DFT results

Within transition-state theory on optB88-vdW//r²SCAN+rVV10, the reaction [C2H5S]* + Ru(tmm)(CO)3 → [C2H5S]Ru(tmm)(CO)2* + CO (Ru(tmm)(CO)3 = tricarbonyl(trimethylenemethane)ruthenium) at a full inhibitor layer of diethyl disulfide (bound by Et2S2 → 2 C2H5S*; 2.8 per nm²), less one molecule per cell, on bare TiN(100) (1.78 nm² cell, gas at 10 Pa) (remark: not checked against measurements; a higher saddle may lie on the way; from a constrained structure, not a true saddle; other bonds change too; with estimated vibrations) is found to have a log10 of the net rate per site in s⁻¹, ignoring competing reactions (150 °C) of -20.5, a log10 of the net rate per site in s⁻¹, ignoring competing reactions (250 °C) of -16.7 and a log10 of the net rate per site in s⁻¹, ignoring competing reactions (350 °C) of -14.1.